Relaxed structures from a DFT study of Al(N(CH3)2)2Cl adsorbed on Al-terminated D023-ZrAl3(110)

They can include metastable forms and reference structures, such as a clean host or a free molecule. Learned potentials proposed many of the starting structures, and made any amorphous part.

A slab (Al67C4ClH12N2Zr18), relaxed in rev-vdW-DF2 with the first 48 atoms held:
104
Lattice="12.1265 0 0 -0.2084 12.1247 0 0 0 25" pbc="T T F"
Al 6.063 0 6
Al 0.993 1.01 6
Al 8.05 2.021 6
Al 2.979 3.031 6
Al 10.036 4.042 6
Al 4.966 5.052 6
Al -0.104 6.062 6
Al 6.952 7.073 6
Al 1.882 8.083 6
Al 8.938 9.094 6
Al 3.869 10.104 6
Al 10.925 11.114 6
Al 3.529 0.505 7.417
Zr 10.662 1.439 7.417
Zr 5.437 2.602 7.417
Al 0.444 3.537 7.417
Al 7.502 4.546 7.417
Zr 2.508 5.481 7.417
Zr 9.41 6.644 7.417
Al 4.416 7.579 7.417
Al 11.474 8.588 7.417
Zr 6.481 9.523 7.417
Zr 1.256 10.685 7.417
Al 8.389 11.62 7.417
Al 6.063 0 8.834
Al 0.993 1.01 8.834
Al 8.05 2.021 8.834
Al 2.979 3.031 8.834
Al 10.036 4.042 8.834
Al 4.966 5.052 8.834
Al -0.104 6.062 8.834
Al 6.952 7.073 8.834
Al 1.882 8.083 8.834
Al 8.938 9.094 8.834
Al 3.869 10.104 8.834
Al 10.925 11.114 8.834
Zr 3.451 0.581 10.25
Al 10.584 1.516 10.25
Al 5.515 2.525 10.25
Zr 0.522 3.46 10.25
Zr 7.423 4.623 10.25
Al 2.43 5.558 10.25
Al 9.488 6.567 10.25
Zr 4.495 7.502 10.25
Zr 11.396 8.665 10.25
Al 6.403 9.599 10.25
Al 1.334 10.608 10.25
Zr 8.467 11.543 10.25
Al 6.066 0.006 11.583
Al 8.046 2.018 11.586
Al 10.042 4.037 11.586
Al -0.103 6.067 11.553
Al 1.878 8.08 11.638
Al 3.865 10.105 11.558
Al 1.003 1.016 11.714
Al 2.971 3.025 11.698
Al 4.979 5.074 11.726
Al 6.957 7.076 11.687
Al 8.962 9.112 11.724
Al 10.915 11.093 11.724
Zr 10.643 1.432 13.042
Zr 9.429 6.627 13.043
Zr 6.479 9.545 13.036
Zr 1.272 10.673 13.05
Zr 5.43 2.612 13.062
Zr 2.488 5.483 13.072
Al 3.464 0.57 13.401
Al 0.489 3.444 13.352
Al 4.476 7.521 13.389
Al 11.457 8.612 13.41
Al 8.457 11.552 13.42
Al 7.417 4.625 13.468
Al 6.066 0.019 14.233
Al 8.041 2.022 14.239
Al 10.026 4.022 14.235
Al 12.012 5.99 14.18
Al 3.882 10.143 14.179
Al 1.918 8.116 14.424
Al 0.989 1.008 14.524
Al 2.946 3.011 14.474
Al 6.981 7.114 14.454
Al 8.969 9.1 14.545
Al 10.924 11.079 14.545
Al 4.948 5.035 14.689
Al 2.582 5.806 16.012
N 2.054 7.706 16.398
N 4.45 5.33 16.625
H -0.016 7.177 16.576
H 3.957 8.638 16.632
H 5.375 7.247 16.766
H 3.887 3.289 16.949
H 0.369 8.872 16.979
C 0.729 7.83 17.056
C 2.977 8.601 17.127
H 2.571 9.629 17.147
C 5.294 6.312 17.337
H 5.546 3.699 17.449
C 4.507 4.072 17.409
Cl 1.308 4.661 17.386
H 6.315 5.909 17.473
H 0.79 7.54 18.117
H 3.115 8.265 18.169
H 4.883 6.54 18.336
H 4.134 4.235 18.433

A slab (Al67C4ClH12N2Zr18), relaxed in rev-vdW-DF2 with the first 48 atoms held:
104
Lattice="12.1265 0 0 -0.2084 12.1247 0 0 0 25" pbc="T T F"
Al 6.063 0 6
Al 0.993 1.01 6
Al 8.05 2.021 6
Al 2.979 3.031 6
Al 10.036 4.042 6
Al 4.966 5.052 6
Al -0.104 6.062 6
Al 6.952 7.073 6
Al 1.882 8.083 6
Al 8.938 9.094 6
Al 3.869 10.104 6
Al 10.925 11.114 6
Al 3.529 0.505 7.417
Zr 10.662 1.439 7.417
Zr 5.437 2.602 7.417
Al 0.444 3.537 7.417
Al 7.502 4.546 7.417
Zr 2.508 5.481 7.417
Zr 9.41 6.644 7.417
Al 4.416 7.579 7.417
Al 11.474 8.588 7.417
Zr 6.481 9.523 7.417
Zr 1.256 10.685 7.417
Al 8.389 11.62 7.417
Al 6.063 0 8.834
Al 0.993 1.01 8.834
Al 8.05 2.021 8.834
Al 2.979 3.031 8.834
Al 10.036 4.042 8.834
Al 4.966 5.052 8.834
Al -0.104 6.062 8.834
Al 6.952 7.073 8.834
Al 1.882 8.083 8.834
Al 8.938 9.094 8.834
Al 3.869 10.104 8.834
Al 10.925 11.114 8.834
Zr 3.451 0.581 10.25
Al 10.584 1.516 10.25
Al 5.515 2.525 10.25
Zr 0.522 3.46 10.25
Zr 7.423 4.623 10.25
Al 2.43 5.558 10.25
Al 9.488 6.567 10.25
Zr 4.495 7.502 10.25
Zr 11.396 8.665 10.25
Al 6.403 9.599 10.25
Al 1.334 10.608 10.25
Zr 8.467 11.543 10.25
Al 3.867 10.1 11.535
Al 6.063 0.005 11.582
Al 8.056 2.022 11.589
Al 10.034 4.033 11.585
Al -0.098 6.064 11.575
Al 1.888 8.084 11.646
Al 1.013 1.035 11.73
Al 2.976 3.04 11.709
Al 4.977 5.078 11.731
Al 6.929 7.051 11.724
Al 8.931 9.085 11.671
Al 10.916 11.111 11.684
Zr 5.464 2.606 13.039
Zr 9.415 6.613 13.033
Zr 6.454 9.535 13.037
Zr 1.255 10.682 13.042
Zr 10.685 1.432 13.086
Zr 2.49 5.503 13.071
Al 3.455 0.611 13.321
Al 11.421 8.623 13.335
Al 7.44 4.61 13.414
Al 4.433 7.551 13.434
Al 8.433 11.558 13.383
Al 0.542 3.435 13.516
Al 3.869 10.169 14.133
Al 6.064 0.016 14.225
Al 8.066 2.022 14.242
Al 10.047 4.027 14.239
Al 12.017 6.037 14.208
Al 8.909 9.048 14.422
Al 3.026 3.057 14.51
Al 6.93 7.062 14.546
Al 1.854 8.103 14.466
Al 10.854 11.121 14.501
Al 4.981 5.085 14.552
Al 1.084 0.947 14.735
Al 1.019 10.484 15.861
H 3.456 12.062 16.262
N 1.702 8.724 16.461
N 1.573 0.176 16.614
H 3.712 9.446 16.615
H 11.961 7.743 16.763
Cl 10.988 10.373 16.842
C 2.983 0.366 17.015
H 3.226 1.44 17.109
C 3.015 8.772 17.144
C 0.815 7.836 17.249
H 3.48 7.771 17.168
H 1.267 6.831 17.323
H 11.798 0.797 17.355
C 0.724 0.8 17.658
H 1.043 1.848 17.803
H 2.972 12.009 17.99
H 2.907 9.137 18.181
H 0.661 8.23 18.268
H 0.817 0.273 18.623

A slab (Al67C4ClH12N2Zr18), relaxed in rev-vdW-DF2 with the first 48 atoms held:
104
Lattice="12.1265 0 0 -0.2084 12.1247 0 0 0 25" pbc="T T F"
Al 6.063 0 6
Al 0.993 1.01 6
Al 8.05 2.021 6
Al 2.979 3.031 6
Al 10.036 4.042 6
Al 4.966 5.052 6
Al -0.104 6.062 6
Al 6.952 7.073 6
Al 1.882 8.083 6
Al 8.938 9.094 6
Al 3.869 10.104 6
Al 10.925 11.114 6
Al 3.529 0.505 7.417
Zr 10.662 1.439 7.417
Zr 5.437 2.602 7.417
Al 0.444 3.537 7.417
Al 7.502 4.546 7.417
Zr 2.508 5.481 7.417
Zr 9.41 6.644 7.417
Al 4.416 7.579 7.417
Al 11.474 8.588 7.417
Zr 6.481 9.523 7.417
Zr 1.256 10.685 7.417
Al 8.389 11.62 7.417
Al 6.063 0 8.834
Al 0.993 1.01 8.834
Al 8.05 2.021 8.834
Al 2.979 3.031 8.834
Al 10.036 4.042 8.834
Al 4.966 5.052 8.834
Al -0.104 6.062 8.834
Al 6.952 7.073 8.834
Al 1.882 8.083 8.834
Al 8.938 9.094 8.834
Al 3.869 10.104 8.834
Al 10.925 11.114 8.834
Zr 3.451 0.581 10.25
Al 10.584 1.516 10.25
Al 5.515 2.525 10.25
Zr 0.522 3.46 10.25
Zr 7.423 4.623 10.25
Al 2.43 5.558 10.25
Al 9.488 6.567 10.25
Zr 4.495 7.502 10.25
Zr 11.396 8.665 10.25
Al 6.403 9.599 10.25
Al 1.334 10.608 10.25
Zr 8.467 11.543 10.25
Al 8.05 2.016 11.586
Al 10.035 4.051 11.589
Al 12.013 6.063 11.589
Al 1.887 8.083 11.586
Al 3.877 10.103 11.58
Al 5.856 12.116 11.58
Al 1.017 1.031 11.722
Al 2.959 3.007 11.722
Al 4.959 5.039 11.677
Al 6.935 7.064 11.719
Al 8.947 9.111 11.719
Al 10.937 11.122 11.677
Zr 10.659 1.474 13.029
Zr 5.449 2.564 13.038
Zr 2.474 5.484 13.029
Zr 1.294 10.674 13.038
Zr 9.393 6.66 13.081
Zr 6.493 9.511 13.125
Al 4.48 7.486 13.344
Al 8.483 11.559 13.343
Al 3.482 0.551 13.434
Al 0.499 3.483 13.401
Al 7.428 4.597 13.419
Al 11.422 8.661 13.419
Al 8.057 2.019 14.233
Al 10.027 4.06 14.244
Al 12.004 6.071 14.244
Al 1.885 8.075 14.233
Al 3.879 10.075 14.235
Al 5.884 12.115 14.235
Al 4.909 4.987 14.423
Al 10.989 11.172 14.423
Al 1.012 1.036 14.538
Al 2.955 3.011 14.538
Al 6.902 6.991 14.623
Al 9.019 9.146 14.623
Al 6.797 9.212 16.171
H 8.233 11.631 16.347
H 4.405 7.73 16.351
N 6.488 7.299 16.573
N 8.704 9.557 16.573
H 4.769 6.077 16.919
H 9.893 11.3 16.916
C 5.077 7.138 16.99
C 8.837 10.972 16.988
H 8.331 6.354 17.074
H 9.685 7.734 17.077
H 6.877 5.434 17.501
C 7.311 6.45 17.463
C 9.567 8.752 17.464
H 10.574 9.206 17.504
Cl 5.614 10.373 17.586
H 4.943 7.47 18.033
H 8.502 11.101 18.03
H 7.343 6.85 18.491
H 9.167 8.713 18.492

A slab (Al67C4ClH12N2Zr18), relaxed in rev-vdW-DF2 with the first 48 atoms held:
104
Lattice="12.1265 0 0 -0.2084 12.1247 0 0 0 25" pbc="T T F"
Al 6.063 0 6
Al 0.993 1.01 6
Al 8.05 2.021 6
Al 2.979 3.031 6
Al 10.036 4.042 6
Al 4.966 5.052 6
Al -0.104 6.062 6
Al 6.952 7.073 6
Al 1.882 8.083 6
Al 8.938 9.094 6
Al 3.869 10.104 6
Al 10.925 11.114 6
Al 3.529 0.505 7.417
Zr 10.662 1.439 7.417
Zr 5.437 2.602 7.417
Al 0.444 3.537 7.417
Al 7.502 4.546 7.417
Zr 2.508 5.481 7.417
Zr 9.41 6.644 7.417
Al 4.416 7.579 7.417
Al 11.474 8.588 7.417
Zr 6.481 9.523 7.417
Zr 1.256 10.685 7.417
Al 8.389 11.62 7.417
Al 6.063 0 8.834
Al 0.993 1.01 8.834
Al 8.05 2.021 8.834
Al 2.979 3.031 8.834
Al 10.036 4.042 8.834
Al 4.966 5.052 8.834
Al -0.104 6.062 8.834
Al 6.952 7.073 8.834
Al 1.882 8.083 8.834
Al 8.938 9.094 8.834
Al 3.869 10.104 8.834
Al 10.925 11.114 8.834
Zr 3.451 0.581 10.25
Al 10.584 1.516 10.25
Al 5.515 2.525 10.25
Zr 0.522 3.46 10.25
Zr 7.423 4.623 10.25
Al 2.43 5.558 10.25
Al 9.488 6.567 10.25
Zr 4.495 7.502 10.25
Zr 11.396 8.665 10.25
Al 6.403 9.599 10.25
Al 1.334 10.608 10.25
Zr 8.467 11.543 10.25
Al 8.05 2.026 11.575
Al 10.039 4.04 11.644
Al -0.102 6.062 11.566
Al 1.887 8.087 11.552
Al 3.875 10.107 11.584
Al 5.853 12.119 11.585
Al 0.999 1.037 11.731
Al 2.957 3.016 11.722
Al 4.978 5.062 11.707
Al 6.951 7.066 11.689
Al 8.96 9.113 11.73
Al 10.918 11.12 11.711
Zr 5.429 2.582 13.037
Zr 2.504 5.497 13.03
Zr 9.44 6.634 13.041
Zr 1.274 10.69 13.041
Zr 10.633 1.457 13.077
Zr 6.5 9.509 13.075
Al 7.457 4.563 13.289
Al 3.455 0.576 13.424
Al 4.48 7.518 13.378
Al 11.403 8.68 13.383
Al 0.435 3.528 13.457
Al 8.481 11.507 13.516
Al 8.016 1.975 14.211
Al 1.927 8.115 14.178
Al 3.89 10.114 14.233
Al 5.852 12.113 14.236
Al -0.01 6.128 14.254
Al 6.93 7.025 14.439
Al 2.949 3.04 14.543
Al 9.91 4.053 14.468
Al 4.978 5.053 14.508
Al 10.958 11.132 14.517
Al 0.995 1.047 14.553
Al 8.918 9 14.76
Al 9.876 6.552 15.85
H 7.485 4.884 16.303
N 9.604 4.658 16.429
Cl -0.075 6.63 16.693
N 9.224 8.241 16.685
H 8.024 3.305 16.931
H 11.581 4.024 16.941
C 8.24 4.389 16.934
H 7.258 7.438 16.942
H 11.092 9.236 16.925
C 10.555 3.953 17.323
H 10.279 2.885 17.372
C 7.979 8.088 17.469
C 10.159 9.071 17.479
H 7.488 9.064 17.627
H 9.698 10.052 17.692
H 8.133 4.754 17.972
H 10.531 4.371 18.344
H 10.407 8.584 18.438
H 8.193 7.635 18.454

A slab (Al67C4ClH12N2Zr18), relaxed in rev-vdW-DF2 with the first 48 atoms held:
104
Lattice="12.1265 0 0 -0.2084 12.1247 0 0 0 25" pbc="T T F"
Al 6.063 0 6
Al 0.993 1.01 6
Al 8.05 2.021 6
Al 2.979 3.031 6
Al 10.036 4.042 6
Al 4.966 5.052 6
Al -0.104 6.062 6
Al 6.952 7.073 6
Al 1.882 8.083 6
Al 8.938 9.094 6
Al 3.869 10.104 6
Al 10.925 11.114 6
Al 3.529 0.505 7.417
Zr 10.662 1.439 7.417
Zr 5.437 2.602 7.417
Al 0.444 3.537 7.417
Al 7.502 4.546 7.417
Zr 2.508 5.481 7.417
Zr 9.41 6.644 7.417
Al 4.416 7.579 7.417
Al 11.474 8.588 7.417
Zr 6.481 9.523 7.417
Zr 1.256 10.685 7.417
Al 8.389 11.62 7.417
Al 6.063 0 8.834
Al 0.993 1.01 8.834
Al 8.05 2.021 8.834
Al 2.979 3.031 8.834
Al 10.036 4.042 8.834
Al 4.966 5.052 8.834
Al -0.104 6.062 8.834
Al 6.952 7.073 8.834
Al 1.882 8.083 8.834
Al 8.938 9.094 8.834
Al 3.869 10.104 8.834
Al 10.925 11.114 8.834
Zr 3.451 0.581 10.25
Al 10.584 1.516 10.25
Al 5.515 2.525 10.25
Zr 0.522 3.46 10.25
Zr 7.423 4.623 10.25
Al 2.43 5.558 10.25
Al 9.488 6.567 10.25
Zr 4.495 7.502 10.25
Zr 11.396 8.665 10.25
Al 6.403 9.599 10.25
Al 1.334 10.608 10.25
Zr 8.467 11.543 10.25
Al 6.059 0.002 11.551
Al 8.055 2.023 11.581
Al 10.034 4.037 11.581
Al 12.02 6.066 11.551
Al 1.881 8.083 11.627
Al 3.868 10.105 11.627
Al 1.014 1.01 11.722
Al 2.967 3.021 11.712
Al 4.973 5.077 11.722
Al 6.927 7.065 11.722
Al 8.948 9.106 11.712
Al 10.926 11.093 11.722
Zr 5.452 2.616 13.036
Zr 2.482 5.478 13.045
Zr 9.396 6.628 13.036
Zr 6.484 9.549 13.045
Zr 10.676 1.426 13.06
Zr 1.287 10.655 13.099
Al 3.501 0.566 13.325
Al 11.412 8.615 13.325
Al 0.518 3.442 13.414
Al 7.421 4.625 13.431
Al 4.383 7.611 13.438
Al 8.486 11.548 13.414
Al 6.148 0.049 14.166
Al 8.066 2.037 14.229
Al 10.02 4.024 14.229
Al 11.975 5.977 14.166
Al 1.744 7.979 14.401
Al 3.97 10.243 14.401
Al 2.984 3.018 14.532
Al 4.949 5.098 14.541
Al 6.906 7.089 14.54
Al 8.952 9.089 14.532
Al 1.011 0.993 14.557
Al 10.943 11.097 14.557
Al 1.749 10.202 16.068
H 3.422 0.488 16.3
H 11.491 8.7 16.301
N 1.461 8.27 16.377
N 3.675 10.522 16.377
H 5.119 0.11 16.715
H 11.893 7.008 16.713
H 3.331 7.313 16.771
H 4.656 8.666 16.776
C 0.075 8.064 16.851
C 3.859 11.912 16.851
H 1.901 6.377 17.218
C 2.326 7.396 17.201
C 4.56 9.671 17.203
H 5.574 10.109 17.219
Cl 0.697 11.236 17.686
H -0.001 8.312 17.923
H 3.609 11.984 17.923
H 2.396 7.764 18.239
H 4.194 9.599 18.241
